Calculated properties

Q: What does r2SCAN+U give for Na_i in cubic Ba2NiUO6 (Fm-3m, #225)?
A: The net cell magnetic moment change ΔM for one added Na atom is -1 μB.